- atomic N adsorbed on amorphous SiO2 with 4.1 Si-CH3 per nm², coverage 0.69 per nm², reacted: CH3N (with CH3 from the surface, on Si): rev-vdW-DF2//r²SCAN+rVV10 (remark: not checked against measurements; one small patch, and a learned potential made the glass; other products may be lower) reactive adsorption energy from the gas (negative if exothermic) -3.85 eV